Calculated properties

formula  space group  system  theory  remark  result
amorphous Ga2O3 (a-Ga2O3)  -  O atom (bonded to 3 Ga; 2.86 Å from the defect) (the lower in coupling of 2 such) at interstitial H (charge +1; as a hydroxyl; nearest metals Ga at 2.5 Å, Ga at 2.5 Å, Ga at 2.8 Å, Ga at 2.9 Å and Ga at 3.2 Å)  LAK on r²SCAN geometries  such values missed their lab check; a learned potential made the glass; includes a lasting rearrangement of the glass  NQCC C_Q for ¹⁷O 4.84 MHz
gallium zinc oxide (amorphous, 1 Ga per 1 Zn)  -  nearest metal to an H on metal at an O vacancy holding two H (charge 0)  r2SCAN  such values missed their lab check; a learned potential made the glass; some sites include a lasting rearrangement of the glass  arithmetic mean of the unsigned ⁶⁷Zn quadrupole couplings C_Q (eQV_zz/h) at 7 such zinc sites 19.5 MHz; ⁶⁷Zn C_Q magnitude (min of 7 Zn sites) 11.1 MHz; 7-site maximum of the magnitude of C_Q = eQV_zz/h for Zn-67 where the atom in question is Zn 30.6 MHz; SD (1σ) of abs(C_Q) for ⁶⁷Zn over 7 Zn sites 6.0 MHz; magnitude of the ⁷¹Ga quadrupole coupling constant C_Q, averaged over 9 sites where the metal is Ga 20.0 MHz; lowest absolute value of e²qQ/h (C_Q) for ⁷¹Ga among 9 such sites occupied by gallium 8.8 MHz
bare Pt(111)  -  Cl atom (bonded to 3 Pt of the surface) of the adsorbed product of the step AlCl3 → AlCl2* + Cl*, coverage 0.94 per nm²  RPBE ΔSCF on r²SCAN+rVV10 geometries  its lab check passed, but had no case like this; the program warned about the relaxation's electronic state; the product may have lower forms  Cl 2p3/2 core-level binding energy (CLBE, Fermi-level reference, aligned to one measured peak) 198.54 eV
magnesium zinc selenide MgZn7Se8  #216  Nb substitutional on Zn, alloy with ordered site occupancy, 4b crystallographic site with 4 adjacent selenium atoms, 2.47 Å away on average  DD-RSH-CAM  -  emission linewidth at room temperature for hole capture by the 0 charge state 0.34 eV
F⁻-induced Al–N bond scission in the AlN model cluster Al(NH2)2(NH3)-NHAl(NH2)2(NH3) in water  -  explicit solvation by 3 further H2O, 1 mol dm⁻³ etchant, mechanism in which the metal first coordinates the new ligand  ωB97M-V/SMD//B3LYP-D4  this method missed its lab check; includes the metal's uptake of water; the metal may hold too few waters; forms with a further bridge, which can be much lower, were left out  Gibbs energy ΔG of the post-reactive complex relative to the reactants at infinite separation (25 °C) -134.4 kJ/mol
c-indium oxide  -  complex formed by an In vacancy defect and a Ti substitutional on In, In sites with 6 O ligands, mean bond length 2.18 Å, and 6 O ligands, mean bond length 2.19 Å, net spin moment 2 μB when the charge is +2 and 1 μB when it is +1  HISS  the same atoms are lower as another defect; the host also self-traps holes; such values missed their lab check  vertical optical transition energy for hole ionization at q = +2 2.35 eV
a-In–Ga–Zn–O with cation ratio In:Ga:Zn = 4:2:3  -  In atom (neighbours O at 2.03, 2.06 and 2.10 Å; nearest metal Zn at 2.70 Å; 3.54 Å from the defect) with the most spin in its sphere at an O vacancy holding one H (charge 0; as H on metal; the missing O was bonded to 2 In and 1 Zn; nearest metals Zn at 1.8 Å, In at 1.8 Å, In at 3.3 Å, Ga at 3.5 Å and In at 3.5 Å)  r2SCAN  a learned potential made the glass; it may ionize in a larger cell; this form is never the stable one in HSE06  s-projected atomic spin population (PAW sphere) 0.138 electrons; p component of the local spin magnetization in the PAW sphere 0.079 electrons; atomic d spin population ρd within the PAW radius 0.001 electrons
NiSi grown by thermal ALD on Ni/Si-terminated NiSi(111) with sequential pulses of Ni(Me-AMD)2 and then SiH2I2  -  doses: 10 Pa for 2 s then 100 Pa for 10 s, with 5 s purges, Me-amd: N,N'-dimethylacetamidinate  a mean-field microkinetic model on r²SCAN+rVV10//rev-vdW-DF2 (worse than guessing on published processes)  this model missed its lab check; growth from the precursor alone may be false; the precursor already loosens a ligand as it lands; the model has no sink for the precursor's carbon, so any that stays limits growth; unlimited, CVD-like growth from an endless supply of gas, off the film's composition, with solid C favoured  net growth per cycle (GPC) of Si at 200 °C 0.26 atoms/nm²; net growth per cycle (GPC) of Ni at 400 °C 840 atoms/nm²; net growth per cycle (GPC) of Si at 400 °C 69 atoms/nm²